First-principles data

When a substitutional Al impurity at the Sn site (Al_{Sn}) (next to 4 S and 2 Se) in Pb2Sn2S3Se (Pm) (1/8 substitution) is calculated with DFT-PBEsol, the substitution energy E_sub is -0.2 eV.

When a substitutional O impurity at the F site (O_{F}) (next to 1 Sn) in Rb2PbSnF6 (R3) (1/24 substitution) is calculated with DFT (LDA) (remark: doubtful: it includes the strain energy of another functional's geometry), the substitution energy E_sub is 2.1 eV.

We ran DFT-r2SCAN on a substitutional F impurity at the O site (F_{O}) (site 11 of 14) in lanthanum disilicate (La2Si2O7) (P1) (1/28 substitution) and found that its substitution energy E_sub is 2.4 eV.

When a substitutional Al impurity at the Sn site (Al_{Sn}) in Zr5SnGe2 (Fmmm) (1/4 substitution) is calculated with DFT-HSE06, the substitution energy E_sub is 0.9 eV.

We ran MACE-MPA-0+D3(BJ) (machine-learned potential) on a substitutional Re impurity at the Mo site (Re_{Mo}) (site 4 of 4) in Mo4S7Te (P3m1) (1/12 substitution) and found that its substitution energy E_sub is 1.2 eV.

When a substitutional Pb impurity at the In site (Pb_{In}) in HgInCl (I4/mmm) (1/10 substitution) is calculated with r2SCAN+rVV10, the substitution energy E_sub is 0.4 eV.

We ran DFT-HSE06 on Bi substituting for Sb (site 3 of 3) in Mo2Sb3 (C2/m) (1 in 18) (remark: doubtful: it includes the strain energy of another functional's geometry) and found that its substitution energy E_sub is 0.8 eV.

We ran DFT-PBEsol on a substitutional Cu impurity at the Ni site (Cu_{Ni}) in Y3NiAl3 (P-1) (1/4 substitution) and found that its substitution energy E_sub is 0.5 eV.

We ran DFT-HSE06 on Pd substituting for Cu in chalcopyrite CuAlSe2 (I-42d) (1 in 16) and found that its substitution energy E_sub is 0.8 eV.

We ran MACE-MPA-0 (machine-learned potential) on Sb substituting for Bi in CaCuBi (P4/nmm) (1 in 8) and found that its substitution energy E_sub is -0.5 eV.

When a substitutional Au impurity at the Ag site (Au_{Ag}) in AgBiF5 (C2/c) (1/4 substitution) is calculated with WC (remark: doubtful: it includes the strain energy of another functional's geometry), the substitution energy E_sub is 1.0 eV.

We ran WC on a substitutional S impurity at the Br site (S_{Br}) (2-fold site) in Ag2PbBr4 (C2/m) (1/16 substitution) (remark: doubtful: it includes the strain energy of another functional's geometry) and found that its substitution energy E_sub is 1.4 eV.

We ran DFT (LDA) on a substitutional Mg impurity at the Ag site (Mg_{Ag}) (10-fold site) in LaAg9Zn3 (P-1) (1/18 substitution) (remark: doubtful: it includes the strain energy of another functional's geometry) and found that its substitution energy E_sub is -0.3 eV.

We ran optB86b-vdW on In substituting for Zn (3-fold site) in MgZn2WO6 (R3) (1 in 8) (remark: doubtful: it includes the strain energy of another functional's geometry) and found that its substitution energy E_sub is 0.9 eV.

We ran DFT-PBEsol on a substitutional K impurity at the Sr site (K_{Sr}) in cubic perovskite cesium strontium fluoride (1/8 substitution) and found that its substitution energy E_sub is 6.9 eV.

When a substitutional As impurity at the Sb site (As_{Sb}) (site 1 of 3) in Sr2Ni3AuSb4 (C222) (1/12 substitution) is calculated with PET-OMat-S (machine-learned potential), the substitution energy E_sub is -0.1 eV.

We ran vdW-DF3-opt2 on a substitutional As impurity at the Te site (As_{Te}) (site 4 of 8) in Hg7ZnTe8 (Pm) (1/16 substitution) (remark: doubtful: it includes the strain energy of another functional's geometry) and found that its substitution energy E_sub is 0.8 eV.

When a substitutional Al impurity at the Ti site (Al_{Ti}) in HfTiS2Se2 (P2/m) (1/4 substitution) is calculated with rev-vdW-DF2, the substitution energy E_sub is 1.8 eV.

When Se substituting for S (site 2 of 8) in ZrTi2SnS8 (P3m1) (1 in 24) is calculated with SevenNet-l3i5+D3(BJ) (machine-learned potential), the substitution energy E_sub is 0.5 eV.

When a substitutional Ti impurity at the Bi site (Ti_{Bi}) in CsLi2BiBr6 (R-3) (1/4 substitution) is calculated with DFT-r2SCAN (remark: doubtful), the substitution energy E_sub is -2.1 eV.

When a substitutional Cr impurity at the Mn site (Cr_{Mn}) in V3Mn2Fe (P4/mmm) (1/8 substitution) is calculated with SevenNet-0 (machine-learned potential), the substitution energy E_sub is 0.0 eV.

When Cu substituting for Mn in TiMoMn4 (F-43m) (1 in 16) is calculated with DFT-PBEsol, the substitution energy E_sub is 0.7 eV.

When a substitutional Ca impurity at the Ba site (Ca_{Ba}) (4-fold site) in Ba5SrMg4 (P4/mmm) (1/20 substitution) is calculated with vdW-DF2 (remark: doubtful: it includes the strain energy of another functional's geometry), the substitution energy E_sub is 0.1 eV.

When a substitutional Pd impurity at the Ag site (Pd_{Ag}) in Nb2MoRu4Ag (P4/mmm) (1/4 substitution) is calculated with PET-OMAD-S (machine-learned potential), the substitution energy E_sub is -0.8 eV.

We ran DFT-r2SCAN on a substitutional W impurity at the Ta site (W_{Ta}) in TaV2Si6 (C222) (1/4 substitution) and found that its substitution energy E_sub is 0.4 eV.

When a substitutional Al impurity at the Si site (Al_{Si}) (6-fold site) in SrAu3Si2 (P-1) (1/8 substitution) is calculated with r2SCAN+SOC (remark: doubtful: it includes the strain energy of another functional's geometry), the substitution energy E_sub is -0.7 eV.

When Sn substituting for Ge (4-fold site) in La2Au4GaGe3 (C222) (1 in 9) is calculated with DFT-HSE06, the substitution energy E_sub is -0.1 eV.

We ran DFT-PBEsol on a substitutional N impurity at the O site (N_{O}) (site 2 of 2) in LiC2HO2 (P-1) (1/16 substitution) (remark: doubtful: the cell isn't fully relaxed) and found that its substitution energy E_sub is 4.5 eV.

We ran DFT-HSE06 on Ru substituting for Zr in Al4Zr2C5 (R-3m) (1 in 8) (remark: doubtful: it includes the strain energy of another functional's geometry) and found that its substitution energy E_sub is 4.3 eV.

When a substitutional Ag impurity at the Au site (Ag_{Au}) (next to 2 In and 4 Sn) in Au4InSn5 (C2/m) (1/20 substitution) is calculated with optPBE-vdW (remark: doubtful: it includes the strain energy of another functional's geometry), the substitution energy E_sub is 0.6 eV.

When Al substituting for Ga in CdGaSbTe (R3m) (1 in 7) is calculated with DFT-HSE06 (remark: doubtful: it includes the strain energy of another functional's geometry), the substitution energy E_sub is -0.2 eV.

When In substituting for Cu (site 2 of 2) in famatinite Cu3SbS4 (I-42m) (1 in 12) is calculated with DFT-HSE06 (remark: doubtful: it includes the strain energy of another functional's geometry), the substitution energy E_sub is 0.9 eV.